Calculated properties

gas-phase reaction TaHF4 → TaHF3 + F
functional: PBE0-D3(BJ)
Ta-F distance to the leaving ligand in the reactant: 1.866 Å
total Wiberg-Mayer bond order to the leaving ligand: 0.83
relaxed force constant of the bond that breaks: 464 N/m
Bader charge on the leaving ligand in the reactant: -0.67 e
electronic dissociation energy to unrelaxed fragments: 641 kJ/mol

TaBr4 surface species on a TaSi2(10-12) slab with silicon termination
functional: rev-vdW-DF2
shortest bond from adsorbate Ta to surface Si: 2.52 Å
shortest bond from adsorbate Ta to surface Ta: 3.06 Å
shortest bond from adsorbate Br to surface Si: 2.40 Å
shortest bond from adsorbate Br to surface Ta: 2.78 Å
longest Ta-Br bond length within the adsorbate: 2.99 Å

AlN (aluminum nitride), complex of an interstitial H atom and an interstitial H atom, charge -1, spin 1/2, about C3v symmetry, nucleus: Al with 4 N at 1.87 to 1.90 Å and 1 H at 2.00 Å, 2.0 Å from the atom with the most spin, mean of 3 alike
functional: r²SCAN on HSE06 geometries
remark: this charge is never the stable one; the isotropic part lacks core polarization
isotropic ²⁷Al hyperfine coupling a: -7.77 MHz
axial ²⁷Al hyperfine coupling b (A∥ = a + 2b): 0.92 MHz

clean Mo(110), reaction MoCp2H2 → C10H11Mo* + H* (by C-H scission; MoCp2H2 = bis(cyclopentadienyl)dihydridomolybdenum) at a full inhibitor layer of aniline (bound by aniline → C6H6N* + ½ H2; 2.6 per nm²), 1.54 nm² slab cell, gas phase at 10 Pa
functional: transition-state theory on r²SCAN+rVV10
remark: not checked against measurements; an upper limit; from a constrained structure, not a true saddle; the final products' energy is unknown; the true top may be higher; with estimated vibrations
log10 of the net rate per site in s⁻¹, ignoring competing reactions (150 °C): -18.8
log10 of the net rate per site in s⁻¹, ignoring competing reactions (250 °C): -15.5
log10 of the net rate per site in s⁻¹, ignoring competing reactions (350 °C): -13.2

isolated slab with 6 metal-atom layers built from bulk ferroelectric Pca21 HfO2 in the (001) orientation, [001] polar axis, NH groups replacing oxygen one for one, 2 per 26 Å² on each face, face polarity from the unrelaxed cut
functional: PBEsol on r²SCAN+rVV10 geometries
remark: not checked against measurements; the film left that phase as it relaxed, and what it became depends on the search
excess energy per surface area (mean of both faces, relative to the crystal and free NH3 and H2O at 0 K): 2.648 J/m²
energy relative to the bulk monoclinic (P21/c) phase and free NH3 and H2O at 0 K: 781.7 meV per cation

amorphous SiO2 surface with an OH density of 4.1 nm⁻², reaction O-H* + HfCl4 → O-HfCl3* + HCl at a full inhibitor layer of CF3COOH (bound by CF3COOH + OH* → C2O2F3* + H2O; 3.4 per nm²), less one molecule per cell,, 1.45 nm² surface unit cell
functional: r²SCAN+rVV10
remark: one patch of a glass that a learned potential made; the slab has a lower form
Bader charge of the reacting O atom at the transition state: -1.51 e
Bader charge of the reacting H atom at the transition state: 0.47 e
Bader charge of the reacting Hf atom at the transition state: 2.54 e
Bader charge of the reacting Cl atom at the transition state: -0.48 e

gas-phase reaction [Zn(OEt)2]2 → 2 Zn(OEt)2
functional: a collision-limit estimate on ωB97M(2)//PBE0-D3(BJ)
remark: not checked against measurements
log10 of an upper bound on the high-pressure rate constant in s⁻¹ (200 °C): 0.4
log10 of an upper bound on the high-pressure rate constant in s⁻¹ (300 °C): 3.7
log10 of an upper bound on the high-pressure rate constant in s⁻¹ (400 °C): 6.1

theta-alumina, vacancy on the Al sublattice, q = 0, S = 3/2, 4-fold coordinated Al site with a mean O–Al distance of 1.77 Å, approximate C2 symmetry
functional: HSE06 hybrid DFT
remark: the ground state is unsure
net spin on all the Al atoms: -0.04 electrons
net spin on all the O atoms: 3.04 electrons

gaseous RhF5, N2 bath gas at 100 Pa, reactant at 10 Pa
functional: unimolecular rate theory on ωB97M-V//PBE0-D3(BJ)
remark: this method missed its lab check on main-group rates
log10 of an upper bound on the total one-step unimolecular decomposition rate in s⁻¹ (100 °C): -3.9
log10 of an upper bound on the total one-step unimolecular decomposition rate in s⁻¹ (200 °C): -0.4
log10 of an upper bound on the total one-step unimolecular decomposition rate in s⁻¹ (300 °C): 1.7
log10 of an upper bound on the total one-step unimolecular decomposition rate in s⁻¹ (400 °C): 3.0
temperature at which an upper bound on the total one-step unimolecular decomposition rate reaches 0.01 s⁻¹: 145 °C

gas-phase dissociative ionization e⁻ + GeEtCl3 → GeCl3 + C2H5⁺ + 2 e⁻
functional: r²SCAN-D4//ωB97X-D3(BJ)
remark: not checked against measurements
thermochemical threshold energy at 0 K: 11.22 eV

polar orthorhombic (Pca21) HfO2 with Sm on 12.5% of the cation sites and compensating vacancies on 3.12% of the O sites, at zero stress, one Hf28Sm4O62 SQS realization, spatially uniform switching, roles of polar and spacer layers exchanged
functional: r²SCAN+rVV10
remark: 4f levels left out
volume per cation site (at the transition state): 34.31 Å³
calculated band gap (at the transition state): 4.25 eV

aqueous cleavage of the Si-O bond of Si(CH3)-O at a corner of the cage Si4O6, whose other corners bear H (a cluster model of a low-k organosilicate) by OH⁻, extra explicit waters: 3, etchant: 1 M, mechanism: associative
functional: LC-ωPBE-D3(BJ)/SMD//B3LYP-D4
remark: this method missed its lab check
Gibbs energy barrier at 25 °C (largest rise from the reactants or any minimum reached first): 57.4 kJ/mol
log10 of the Eyring rate per bond in s⁻¹ (25 °C, 1 mol/L of etchant): 2.7